Simulation summary

## ZnCN2 [R-3m]
LDA results
CBM effective mass: 0.72 m₀

## Nb2VSi2 [P4/mbm]
PBEsol results
remark: without LO-TO splitting
maximum zone-center phonon frequency (no LO-TO splitting): 493 cm-1